| formula | symmetry | case | method | remark | result |
|---|---|---|---|---|---|
| ordered WVSi₁.₅Ge₀.₅ | Pm | - | r2SCAN | - | electron-phonon coupling constant λ 0.432; electronic MFP λe (T = 300 K) 4.889 nm |
| In₂Ti₂N | R3̄m | - | PET-MAD-S 1.6 (machine-learned potential) | without LO-TO splitting | highest optical phonon frequency at Γ 536 cm⁻¹ |
| Al₃NiZnIrZr₃ | P6̄ | - | PET-OMat-S (machine-learned potential) | doubtful: it relaxed to a cell whose proportions differ from the given one's by over 8% | volume per atom 17.1 Å³/atom |
| hexagonal BaBr₂ | - | uniaxial strain ∥ [11̄00]: -1.5% | PBEsol | without LO-TO splitting | highest optical phonon frequency at Γ 142 cm⁻¹ |
| Pt₂RhSc | P4/mmm | uniaxial strain ∥ [100]: -2% | HISS | without LO-TO splitting | highest optical phonon frequency at Γ 253 cm⁻¹ |
| RhFe₂Mn | I4/mmm | - | r2SCAN | doubtful: it relaxed to a cell whose proportions differ from the given one's by over 8% | volume per atom 13.2 Å³/atom |
| ordered Lu₂Si₀.₅Ge₁.₅O₇ | R3̄m | - | PBEsol | - | elastic constant C13 136.6 GPa; elastic constant C33 408.1 GPa; elastic constant C44 131.1 GPa; ν_VRH 0.257; polycrystalline P-wave velocity 6.830 km s⁻¹; vt (polycrystal) 3.906 km s⁻¹ |
| ordered Sr₁.₅Ca₀.₅SO | P4/mmm | - | HSE06 | - | density 3.744 g/cm3; mean nearest-neighbour distance 2.763 Å; a-axis length 5.660 Å; unit-cell edge length c 5.526 Å; average distance between O and its 6 nearest neighbours 2.808 Å; average distance between S and its 6 nearest neighbours 2.808 Å |
| ordered Mg₀.₂₅Cd₀.₇₅S₀.₅Se₀.₅ | R3m | -1% (0001) biaxial strain | PET-OMat-S (machine-learned potential) | without LO-TO splitting | highest optical phonon frequency at Γ 286 cm⁻¹ |
| WP | I41md | - | BEEF-vdW | - | mean density of states in a window of roughly ±0.2 eV centred on EF 0.550 states/eV per atom; Fermi-surface average of vF 4.640 10⁵ m/s |
| Ba4AsBr4Cl | Immm | - | PBEsol | - | mean electronic dielectric constant ε∞ 4.216; direction-averaged n(0) 2.053 |
| InNbCu4 | F-43m | - | r2SCAN | - | formation energy per atom 0.07 eV per atom |
| VNb₅ | C2/m | - | PET-OMAD-S (machine-learned potential) | without LO-TO splitting | highest optical phonon frequency at Γ 191 cm⁻¹ |
| BaMg3 | Pmmm | - | MS-PBEl | - | formation energy per atom 0.03 eV per atom |
| K2NiF4-type Ca₂SiO₄ | I4/mmm | +3% (100) biaxial strain | WC | - | calculated lowest direct band-gap energy E_dir 4.925 eV |
| BiAlZn₂O₆ | R3 | - | r2SCAN | doubtful | mean electronic dielectric constant ε∞ 5.066; direction-averaged n(0) 2.251 |